Computed values

monoclinic VAs₄ in C2/c, #15
functional: DFT-HSE06
calculated band gap Eg: 0.0 eV

B2 CaTe
functional: PET-OMAD-S (machine-learned potential)
remark: without LO-TO splitting
highest-frequency Γ mode without LO–TO splitting: 93 1/cm